Calculated properties

1. MoGeSi [P4/nmm, no. 129]: r2SCAN meta-GGA ε2^inter(0.5 eV) 5.7, ε2^inter(0.75 eV) 6.2, ε2^inter(1 eV) 7.2, ε2^inter(1.25 eV) 9.6, ε2^inter(1.5 eV) 9.0, ε2^inter(2 eV) 11
2. Ca2Pt3InSi4 [P-4m2, no. 115]: r2SCAN meta-GGA ε2^inter(3 eV) 11, ε2^inter(5 eV) 7.7